Relaxed structures from a DFT study of Co on Si's site at the 90° Shockley partial in Si (Fd-3m)

They can include metastable forms and reference structures, such as a clean host or a free molecule. Learned potentials proposed many of the starting structures, and made any amorphous part.

The defect in the dipole's cell (CoSi575, charge +1, net moment 0.7 μB), relaxed in r2SCAN:
576
Lattice="18.8602 -18.9094 0.0129 21.0645 18.9094 -0.0214 0 0 15.3992" pbc="T T T"
Si 19.633 -16.151 0.033
Si 21.825 -15.354 0.028
Si 15.064 -12.992 0.025
Si 21.731 -12.997 0.016
Si 17.287 -12.202 0.023
Si 23.918 -12.173 0.009
Si 10.552 -9.861 0.022
Si 17.258 -9.835 0.014
Si 19.484 -9.053 0.008
Si 19.518 -6.69 0.004
Si 8.258 -5.885 0.016
Si 15.072 -5.892 0.003
Si 34.736 -3.567 0.046
Si 8.182 -3.512 0.005
Si 15.173 -3.525 0
Si 3.67 -2.762 0.032
Si 17.76 -0.402 0.005
Si 20.278 2.75 -0.004
Si 34 2.73 0.036
Si 7.341 2.786 0.004
Si 13.752 2.895 0.01
Si 22.531 3.538 -0.007
Si 15.96 3.611 -0.001
Si 36.218 3.552 0.02
Si 29.385 5.801 0.033
Si 16.017 5.948 0.003
Si 22.629 5.899 -0.003
Si 31.617 6.648 0.012
Si 18.228 6.717 -0.002
Si 24.875 6.669 0.001
Si 24.898 9.038 0.004
Si 18.243 9.066 0.007
Si 13.836 9.847 0.016
Si 27.133 9.82 0.018
Si 20.453 9.852 0
Si 13.796 12.187 0.045
Si 20.411 12.21 0.007
Si 27.103 12.198 0.008
Si 15.982 12.992 0.02
Si 22.624 12.992 0.005
Si 22.521 15.353 0.01
Si 18.053 16.152 0.027
Si 30.435 -2.629 0.067
Si 3.336 -0.402 0.095
Si 36.557 -0.405 0.071
Si 1.069 0.394 0.054
Si 7.629 0.424 0.079
Si 34.275 0.366 0.093
Si 29.386 3.389 0.052
Si 13.358 0.613 0.258
Co 29.918 -0.399 0.453
Si 11.142 0.614 1.252
Si 11.72 -3.423 1.807
Si 27.929 -0.601 1.757
Si 23.379 0.379 1.83
Si 10.583 2.864 1.757
Si 18.417 -12.986 1.946
Si 25.023 -12.964 1.921
Si 20.626 -12.202 1.939
Si 13.904 -9.839 1.937
Si 20.591 -9.845 1.931
Si 27.184 -9.822 1.896
Si 22.799 -9.054 1.927
Si 29.403 -9.095 1.914
Si 9.434 -9.041 1.949
Si 16.141 -9.048 1.942
Si 29.387 -6.774 1.91
Si 16.173 -6.674 1.94
Si 22.827 -6.706 1.92
Si 9.435 -6.636 1.936
Si 18.419 -5.899 1.931
Si 25.041 -5.939 1.907
Si 11.687 -5.822 1.872
Si 25.125 -3.596 1.902
Si 18.529 -3.535 1.93
Si 27.341 -2.873 1.901
Si 14.06 -2.698 1.904
Si 20.783 -2.748 1.913
Si 21.09 -0.399 1.895
Si 37.685 0.411 1.948
Si 23.653 2.732 1.9
Si 4.073 2.758 1.942
Si 16.977 2.76 1.927
Si 19.205 3.548 1.921
Si 25.95 3.473 1.893
Si 6.227 3.603 1.907
Si 12.717 3.729 1.914
Si 19.302 5.906 1.922
Si 26.006 5.853 1.911
Si 32.752 5.856 1.941
Si 12.736 6.037 1.922
Si 21.528 6.695 1.92
Si 8.343 6.764 1.856
Si 14.948 6.751 1.925
Si 28.274 9.019 1.941
Si 14.944 9.083 1.934
Si 21.556 9.058 1.926
Si 23.783 9.841 1.926
Si 17.144 9.862 1.928
Si 17.098 12.209 1.934
Si 23.751 12.208 1.931
Si 19.295 12.997 1.931
Si 25.976 13.003 1.933
Si 19.185 15.35 1.934
Si 21.379 16.144 1.932
Si 21.06 18.504 1.944
Si 16.315 -16.137 1.963
Si 18.52 -15.344 1.958
Si 13.92 -12.223 1.952
Si 31.544 -5.914 1.964
Si 31.463 -3.55 1.989
Si 4.826 -3.538 1.959
Si 33.636 -2.771 1.978
Si 7.052 -2.709 1.962
Si 33.107 -0.459 2.011
Si 14.539 -0.371 2.004
Si 4.47 0.409 2.014
Si 16.759 0.404 1.95
Si 30.552 2.602 2.004
Si 32.808 3.467 1.958
Si 28.267 6.614 1.958
Si 6.785 -0.344 2.113
Si 30.67 0.216 2.456
Si 11.237 -0.342 3.463
Si 26.735 0.318 3.619
Si 24.446 -0.415 3.74
Si 9.472 3.678 3.693
Si 23.888 -9.855 3.849
Si 26.089 -9.077 3.83
Si 26.092 -6.75 3.837
Si 12.794 -6.624 3.829
Si 28.309 -6.05 3.842
Si 21.753 -5.9 3.843
Si 28.326 -3.745 3.838
Si 21.865 -3.541 3.834
Si 24.097 -2.759 3.817
Si 10.658 -2.648 3.755
Si 20.022 0.397 3.846
Si 34.35 0.394 3.829
Si 27.059 2.663 3.826
Si 13.692 2.783 3.82
Si 20.29 2.751 3.84
Si 22.545 3.534 3.823
Si 15.907 3.559 3.846
Si 15.994 5.914 3.848
Si 22.64 5.9 3.836
Si 9.451 6.004 3.758
Si 18.21 6.695 3.844
Si 24.888 6.673 3.831
Si 11.645 6.773 3.843
Si 18.232 9.048 3.847
Si 11.635 9.093 3.845
Si 24.915 9.053 3.843
Si 13.839 9.861 3.85
Si 19.641 -16.145 3.884
Si 21.831 -15.346 3.878
Si 15.079 -12.986 3.875
Si 21.73 -12.994 3.865
Si 17.3 -12.199 3.872
Si 23.925 -12.2 3.856
Si 10.551 -9.86 3.873
Si 17.268 -9.834 3.863
Si 19.493 -9.052 3.856
Si 12.78 -9.022 3.854
Si 19.527 -6.691 3.85
Si 15.057 -5.864 3.862
Si 8.32 -5.804 3.869
Si 34.765 -3.571 3.88
Si 15.132 -3.487 3.865
Si 8.307 -3.389 3.86
Si 3.646 -2.769 3.875
Si 17.428 -2.737 3.855
Si 3.321 -0.408 3.884
Si 17.743 -0.388 3.908
Si 36.617 -0.4 3.856
Si 1.085 0.403 3.869
Si 13.437 0.426 3.896
Si 34.022 2.749 3.877
Si 7.296 2.888 3.859
Si 29.395 3.36 3.937
Si 36.238 3.561 3.868
Si 29.389 5.783 3.895
Si 31.621 6.649 3.869
Si 20.443 9.841 3.85
Si 27.154 9.853 3.854
Si 13.806 12.2 3.861
Si 20.404 12.199 3.854
Si 27.145 12.248 3.852
Si 15.996 12.99 3.859
Si 22.614 12.984 3.853
Si 22.506 15.343 3.854
Si 18.079 16.153 3.857
Si 30.458 -2.873 4.016
Si 7.697 0.598 4.13
Si 30.007 -0.626 4.609
Si 9.905 0.602 5.126
Si 27.753 -0.604 5.49
Si 10.449 2.846 5.626
Si 11.709 -3.431 5.741
Si 27.318 -2.886 5.74
Si 21.122 -0.399 5.745
Si 23.386 0.389 5.691
Si 23.636 2.743 5.748
Si 25.917 3.497 5.733
Si 12.663 3.582 5.747
Si 8.357 6.74 5.709
Si 16.311 -16.142 5.819
Si 18.518 -15.35 5.813
Si 18.417 -12.989 5.801
Si 25.021 -12.95 5.795
Si 13.947 -12.195 5.799
Si 20.626 -12.204 5.793
Si 13.917 -9.82 5.779
Si 20.589 -9.846 5.785
Si 27.193 -9.836 5.751
Si 22.798 -9.057 5.773
Si 29.4 -9.072 5.783
Si 9.43 -9.043 5.796
Si 16.153 -9.04 5.785
Si 29.399 -6.751 5.788
Si 16.183 -6.673 5.777
Si 22.822 -6.708 5.77
Si 9.432 -6.643 5.792
Si 31.601 -5.997 5.832
Si 18.428 -5.899 5.773
Si 25.033 -5.939 5.759
Si 11.68 -5.828 5.767
Si 4.809 -3.555 5.791
Si 25.105 -3.599 5.753
Si 18.541 -3.539 5.767
Si 33.704 -2.781 5.816
Si 7.021 -2.711 5.778
Si 14.02 -2.692 5.813
Si 20.793 -2.746 5.757
Si 33.469 -0.412 5.814
Si 4.306 0.403 5.839
Si 16.604 0.412 5.831
Si 37.718 0.409 5.777
Si 4.075 2.769 5.793
Si 16.964 2.757 5.773
Si 19.201 3.542 5.76
Si 32.873 3.526 5.818
Si 6.236 3.623 5.803
Si 12.706 5.928 5.752
Si 19.3 5.903 5.767
Si 25.993 5.871 5.756
Si 32.791 5.896 5.794
Si 28.247 6.642 5.788
Si 14.913 6.712 5.766
Si 21.53 6.686 5.762
Si 21.555 9.05 5.771
Si 28.265 9.035 5.779
Si 14.926 9.058 5.773
Si 17.137 9.831 5.77
Si 23.782 9.829 5.77
Si 17.102 12.177 5.77
Si 23.745 12.197 5.774
Si 19.295 12.99 5.778
Si 25.969 12.988 5.776
Si 19.194 15.348 5.781
Si 21.39 16.145 5.783
Si 21.109 18.512 5.784
Si 31.58 -3.678 5.883
Si 6.518 -0.377 5.892
Si 14.279 -0.332 5.939
Si 30.66 2.669 5.896
Si 31.292 0.377 6.243
Si 9.808 -0.376 7.315
Si 26.78 0.334 7.487
Si 10.405 -2.683 7.6
Si 24.466 -0.41 7.601
Si 27.038 2.692 7.645
Si 9.466 3.667 7.586
Si 9.442 5.99 7.636
Si 19.64 -16.149 7.74
Si 21.83 -15.35 7.731
Si 15.073 -12.988 7.73
Si 21.736 -12.991 7.718
Si 17.294 -12.197 7.726
Si 23.923 -12.166 7.711
Si 10.549 -9.858 7.724
Si 17.262 -9.831 7.716
Si 23.897 -9.823 7.702
Si 12.785 -9.046 7.704
Si 19.487 -9.049 7.709
Si 26.105 -9.044 7.674
Si 12.814 -6.661 7.678
Si 19.519 -6.687 7.704
Si 26.126 -6.703 7.683
Si 8.255 -5.884 7.716
Si 15.071 -5.89 7.703
Si 21.747 -5.9 7.694
Si 28.339 -5.937 7.703
Si 28.387 -3.592 7.705
Si 34.803 -3.63 7.71
Si 8.178 -3.511 7.706
Si 15.173 -3.524 7.698
Si 21.858 -3.539 7.688
Si 3.669 -2.764 7.733
Si 24.093 -2.752 7.672
Si 17.447 -2.749 7.69
Si 17.766 -0.4 7.691
Si 36.729 -0.406 7.725
Si 20.015 0.398 7.656
Si 34.526 0.377 7.716
Si 34.023 2.714 7.748
Si 7.339 2.784 7.704
Si 20.279 2.751 7.686
Si 13.754 2.894 7.708
Si 29.341 3.44 7.732
Si 22.533 3.535 7.676
Si 15.961 3.616 7.695
Si 36.231 3.557 7.732
Si 29.367 5.833 7.715
Si 22.629 5.897 7.689
Si 16.015 5.956 7.696
Si 11.648 6.733 7.674
Si 18.229 6.717 7.694
Si 24.876 6.664 7.686
Si 31.612 6.652 7.711
Si 24.896 9.035 7.697
Si 11.644 9.054 7.678
Si 18.242 9.066 7.701
Si 13.849 9.821 7.713
Si 20.454 9.849 7.698
Si 27.132 9.815 7.71
Si 13.826 12.15 7.743
Si 20.411 12.207 7.705
Si 27.101 12.196 7.705
Si 16.017 12.944 7.699
Si 22.624 12.99 7.704
Si 22.52 15.351 7.71
Si 18.099 16.137 7.714
Si 30.597 -2.856 7.837
Si 3.34 -0.403 7.804
Si 1.078 0.396 7.772
Si 7.621 0.422 7.782
Si 13.361 0.612 7.956
Si 31.161 -0.625 8.381
Si 11.144 0.612 8.951
Si 11.721 -3.422 9.507
Si 33.326 -0.61 9.456
Si 27.601 -0.433 9.524
Si 23.325 0.391 9.526
Si 10.585 2.862 9.456
Si 18.418 -12.989 9.649
Si 25.021 -12.967 9.621
Si 20.626 -12.201 9.641
Si 13.891 -9.858 9.636
Si 20.593 -9.842 9.631
Si 27.184 -9.83 9.595
Si 16.13 -9.059 9.641
Si 29.402 -9.107 9.611
Si 9.43 -9.04 9.65
Si 22.802 -9.046 9.626
Si 29.395 -6.789 9.611
Si 16.165 -6.682 9.639
Si 22.83 -6.694 9.618
Si 9.433 -6.635 9.636
Si 18.411 -5.904 9.628
Si 25.044 -5.915 9.605
Si 11.686 -5.821 9.572
Si 25.136 -3.562 9.6
Si 18.52 -3.538 9.627
Si 27.35 -2.791 9.622
Si 14.062 -2.697 9.603
Si 20.77 -2.749 9.608
Si 21.058 -0.396 9.589
Si 16.772 0.406 9.645
Si 23.631 2.74 9.598
Si 4.072 2.755 9.646
Si 16.981 2.764 9.624
Si 19.211 3.548 9.619
Si 25.92 3.489 9.592
Si 6.227 3.599 9.609
Si 12.72 3.725 9.613
Si 32.72 5.804 9.634
Si 19.303 5.908 9.622
Si 25.994 5.865 9.609
Si 12.74 6.031 9.621
Si 14.952 6.747 9.629
Si 21.532 6.691 9.619
Si 8.341 6.757 9.555
Si 28.268 9.024 9.639
Si 14.949 9.077 9.644
Si 21.555 9.055 9.627
Si 23.783 9.835 9.625
Si 17.151 9.852 9.631
Si 17.107 12.196 9.641
Si 23.748 12.204 9.633
Si 19.301 12.991 9.636
Si 25.974 12.998 9.634
Si 19.193 15.343 9.644
Si 21.383 16.141 9.639
Si 16.317 -16.146 9.672
Si 18.52 -15.347 9.664
Si 13.894 -12.251 9.65
Si 31.589 -6.029 9.701
Si 4.822 -3.542 9.662
Si 33.741 -2.902 9.654
Si 7.048 -2.711 9.665
Si 14.548 -0.37 9.701
Si 4.461 0.406 9.728
Si 37.687 0.401 9.687
Si 30.381 2.657 9.716
Si 32.731 3.39 9.651
Si 28.254 6.624 9.656
Si 21.061 18.501 9.669
Si 31.573 -3.712 9.756
Si 6.778 -0.346 9.819
Si 29.784 0.357 9.945
Si 11.244 -0.342 11.161
Si 26.505 0.369 11.416
Si 9.473 3.674 11.392
Si 23.883 -9.86 11.547
Si 26.083 -9.083 11.525
Si 26.082 -6.757 11.528
Si 19.515 -6.701 11.548
Si 12.791 -6.63 11.527
Si 28.295 -6.058 11.526
Si 21.738 -5.908 11.54
Si 28.319 -3.753 11.522
Si 21.842 -3.551 11.529
Si 24.065 -2.763 11.514
Si 10.659 -2.648 11.455
Si 24.296 -0.408 11.485
Si 34.184 0.324 11.503
Si 26.988 2.692 11.549
Si 13.696 2.783 11.521
Si 20.289 2.751 11.545
Si 22.544 3.534 11.535
Si 15.912 3.558 11.548
Si 22.639 5.9 11.542
Si 9.451 5.999 11.457
Si 18.212 6.696 11.55
Si 24.888 6.671 11.541
Si 11.646 6.762 11.54
Si 11.638 9.08 11.542
Si 24.914 9.051 11.548
Si 19.637 -16.151 11.589
Si 21.827 -15.35 11.581
Si 15.055 -13.014 11.571
Si 21.727 -12.998 11.566
Si 17.279 -12.217 11.57
Si 23.922 -12.204 11.555
Si 10.545 -9.871 11.57
Si 17.256 -9.85 11.561
Si 19.481 -9.063 11.555
Si 12.773 -9.031 11.552
Si 15.053 -5.867 11.562
Si 8.32 -5.805 11.57
Si 34.788 -3.608 11.615
Si 15.131 -3.489 11.565
Si 8.307 -3.39 11.56
Si 3.642 -2.772 11.581
Si 17.426 -2.737 11.555
Si 3.306 -0.412 11.601
Si 17.744 -0.387 11.612
Si 36.511 -0.417 11.554
Si 1.062 0.395 11.602
Si 13.445 0.425 11.594
Si 20.021 0.397 11.56
Si 33.968 2.696 11.558
Si 7.298 2.885 11.559
Si 36.195 3.528 11.559
Si 29.357 5.81 11.612
Si 15.997 5.912 11.553
Si 31.603 6.632 11.564
Si 18.231 9.052 11.559
Si 13.847 9.832 11.577
Si 20.443 9.84 11.555
Si 27.153 9.85 11.56
Si 13.819 12.16 11.615
Si 20.4 12.199 11.564
Si 27.145 12.245 11.554
Si 16.004 12.962 11.576
Si 22.612 12.982 11.559
Si 22.5 15.342 11.565
Si 18.081 16.15 11.569
Si 30.451 -2.89 11.661
Si 29.319 3.408 11.671
Si 7.702 0.595 11.83
Si 29.884 -0.636 12.082
Si 9.911 0.602 12.824
Si 27.704 -0.642 13.126
Si 10.451 2.846 13.326
Si 27.189 -9.84 13.446
Si 25.015 -5.957 13.449
Si 25.073 -3.621 13.438
Si 11.711 -3.432 13.44
Si 27.277 -2.918 13.418
Si 12.665 3.581 13.448
Si 8.356 6.737 13.406
Si 16.283 -16.155 13.511
Si 18.497 -15.363 13.508
Si 18.403 -13.002 13.497
Si 25.02 -12.953 13.492
Si 13.922 -12.222 13.493
Si 20.614 -12.215 13.491
Si 20.579 -9.857 13.482
Si 13.905 -9.84 13.475
Si 16.142 -9.053 13.483
Si 22.787 -9.069 13.47
Si 29.398 -9.084 13.473
Si 9.43 -9.047 13.495
Si 29.388 -6.767 13.469
Si 16.177 -6.682 13.476
Si 22.806 -6.722 13.465
Si 9.433 -6.646 13.491
Si 31.567 -5.956 13.541
Si 18.422 -5.906 13.473
Si 11.68 -5.829 13.465
Si 4.811 -3.556 13.493
Si 18.535 -3.544 13.469
Si 20.787 -2.752 13.462
Si 33.654 -2.79 13.513
Si 7.023 -2.712 13.478
Si 14.022 -2.692 13.513
Si 21.098 -0.403 13.481
Si 33.28 -0.45 13.539
Si 4.313 0.402 13.539
Si 16.606 0.411 13.537
Si 23.351 0.392 13.459
Si 37.594 0.384 13.503
Si 23.628 2.745 13.472
Si 4.076 2.767 13.492
Si 16.966 2.755 13.477
Si 19.202 3.541 13.467
Si 25.908 3.504 13.478
Si 32.817 3.469 13.502
Si 6.236 3.621 13.502
Si 12.706 5.927 13.455
Si 19.301 5.902 13.472
Si 25.989 5.875 13.478
Si 32.76 5.856 13.485
Si 28.244 6.644 13.517
Si 14.916 6.704 13.477
Si 21.531 6.686 13.468
Si 14.929 9.047 13.496
Si 21.556 9.049 13.475
Si 28.264 9.036 13.493
Si 17.133 9.839 13.486
Si 23.783 9.829 13.474
Si 17.093 12.189 13.502
Si 23.746 12.196 13.477
Si 19.286 12.997 13.489
Si 25.97 12.987 13.478
Si 19.179 15.358 13.501
Si 21.376 16.146 13.494
Si 21.032 18.506 13.502
Si 31.497 -3.615 13.605
Si 6.523 -0.378 13.592
Si 14.28 -0.332 13.641
Si 30.594 2.584 13.574
Si 31.025 0.2 13.898
Si 9.813 -0.376 15.012
Si 26.907 0.282 15.199
Si 10.407 -2.683 15.298
Si 24.53 -0.434 15.319
Si 9.468 3.671 15.284
Si 9.442 5.994 15.335
Si 23.889 -9.833 15.399
Si 26.096 -9.058 15.37
Si 12.787 -9.047 15.402
Si 12.815 -6.662 15.376
Si 26.105 -6.723 15.374
Si 28.32 -5.987 15.382
Si 21.747 -5.905 15.394
Si 28.348 -3.659 15.365
Si 21.858 -3.543 15.39
Si 17.449 -2.751 15.395
Si 24.097 -2.767 15.373
Si 20.005 0.398 15.382
Si 27.078 2.657 15.362
Si 11.647 6.738 15.374
Si 11.638 9.061 15.378
